Simulation summary

compound & symmetry & case & lab value & functional & result \\
\hline
B3PO3 & Amm2 & - & - & HSE06 & calculated energy gap 2.6 eV \\
ordered Cs0.5Na0.5Sn & C2/c & - & - & r²SCAN & E_form -0.3 eV per atom \\
iron ruthenium chloride FeRuCl6 & P312 & - & - & r²SCAN+U & calculated energy gap 0.6 eV \\
rubidium hexafluorotantalate(V) & P42/mcm & - & - & G0W0 with spin-orbit coupling & calculated energy gap 11.2 eV \\
strontium silver antimonide SrAgSb & P-6m2 & - & - & r²SCAN & E_form -0.8 eV per atom \\
RbF·H2O & Cmce & - & - & r²SCAN & electronic part of the relative permittivity at the r²SCAN level 2.08 \\
mercury gold bromide HgAuBr3 & Cc & - & - & r²SCAN+rVV10 & magnetic moment per atom 0.0 μB/atom \\
CrRuCl6 & R-3 & double counting: following, kelvin: 600 & - & PBEsol+DMFT at 600 K, paramagnetic & DMFT band gap in the paramagnetic phase 0.0 eV; maximum persistent local magnetic moment along one axis in the paramagnetic state (DMFT) 3.1 μB; largest instantaneous local magnetic moment along one axis from DMFT 3.22 μB \\
cesium silver mercury telluride CsAgHgTe2 & Pnma & NM calculation & - & r²SCAN+rVV10 & shear modulus 12.8 GPa; Young's modulus E 34.2 GPa \\
Cu2BI5 & P1 & no spin & - & HSE06+D3 & calculated energy gap 3.1 eV \\
LiLaSiO4 & I-4 & - & - & HSE06 & magnetic moment per atom 0.0 μB/atom \\
ZrCoInGa4 & P4/mmm & - & - & r²SCAN & calculated energy gap 0.0 eV \\
O4N3H9S2 & P1 & - & - & r²SCAN+D4 & calculated direct band gap 4.32 eV \\
Li2Be(CO3)2 & C2 & - & - & PBE0 & cell volume per atom 9 A^3/atom \\
TlAuI3 & P21/c & - & - & r²SCAN+rVV10 & calculated density 7.08 g/cc; energy above the convex hull of competing phases -26 meV per atom; energy of cohesion 2.45 eV per atom \\
cesium platinum sulfide Cs2Pt3S4 & P63/mmc & - & - & r²SCAN+rVV10 & calculated density 6.50 g/cc; energy above the convex hull of competing phases 13 meV per atom; energy of cohesion 4.45 eV per atom \\
thallium cadmium tin sulfide Tl2CdSnS4 & P4/nbm & - & - & r²SCAN & calculated density 6.08 g/cc; energy above the convex hull of competing phases 16 meV per atom; energy of cohesion 3.10 eV per atom \\
K3Au3Bi2 & R-3m & - & - & r²SCAN+rVV10 & calculated density 7.78 g/cc; energy of cohesion 2.82 eV per atom \\
rubidium antimonide RbSb & P212121 & - & - & r²SCAN+rVV10 & magnetic moment per atom 0.0 μB/atom \\
Li2ZnB2O5 & Cm & - & - & r²SCAN & cell volume per atom 9 A^3/atom \\
intermetallic KCaGa2Sn2 & P63/mmc & - & - & r²SCAN & magnetic moment per atom 0.0 μB/atom \\
lutetium orthoaluminate & Pnma & - & - & HSE06 & magnetic moment per atom 0.0 μB/atom \\
YB6C2 & Cmmm & - & - & r²SCAN & E_form -0.2 eV per atom \\
PbFCl-type lanthanum oxide chloride & - & - & density 5.41 g/cm³ & r²SCAN & calculated density 5.37 g/cc; energy above the convex hull of competing phases -206 meV per atom; energy of cohesion 6.19 eV per atom \\